Simulation summary

reaction Ir(Me-amd)* → Ir(CH3NC(CH2)NCH3)* + H* on Si-terminated IrSi(011) (axes b < a < c), Me-amd: N,N'-dimethylacetamidinate
functional: rev-vdW-DF2
d_TS(C-H), breaking bond: 1.78 angstrom
absolute value of the transition-state imaginary frequency, frozen slab: 595 cm^-1
net Bader charge on the adsorbate in the activated complex: -1.69 e
zero-point vibrational energy correction to the forward reaction barrier: -0.19 eV

reaction Mo(C6H6)2* → Mo(cyclo[CCHCHCHCHCH])(C6H6)* + H* on Mo(110) precovered with 11.4 O per nm², surface cell area 1.75 nm²
functional: rev-vdW-DF2
remark: the layer has a lower arrangement that the search missed; the barrier may be too high, as the path starts above the reactants' lowest state; the layer rearranges into a higher form than its reference, and a lower one may exist
d_TS(C-H), breaking bond: 1.46 angstrom
absolute value of the transition-state imaginary frequency, frozen slab: 1102 cm^-1
net Bader charge on the adsorbate in the activated complex: 0.17 e
zero-point vibrational energy correction to the forward reaction barrier: -0.20 eV